Calculated properties

At the DFT-r2SCAN level, interstitial Sn in amorphous Ni55W45 (atom relaxed after insertion at the largest voids, unweighted mean over sites) (remark: a learned potential made the glass) shows an electrons lost by Sn at the lowest-barrier hop's transition state (Bader analysis) of 0.21 e, a volume assigned to tin by Bader partitioning at the transition state of the lowest-activation-energy hop of 16.9 Å³, an atomic magnetic moment of Sn at the saddle of the minimum-barrier hop of 0 μ_B and a Sn nearest-neighbor distance in the transition state of the easiest hop of 2.44 angstrom.